First-principles data

Task: estimate the r2SCAN result for Ga2AgCa2 [C2/m].
Answer: V/N 23.7 Å³ per atom

Q: What does r2SCAN give for Cu3Au2Al2 [C2/m]?
A: The V/N is 14.1 Å³ per atom.

Task: estimate the r²SCAN+U+rVV10 result for VTl3Cs3I8 [R-3m].
Answer: V/N 49.5 Å³ per atom

Q: What does r2SCAN give for GaCa3Ge2 [Pnma]?
A: The V/N is 25.6 Å³ per atom.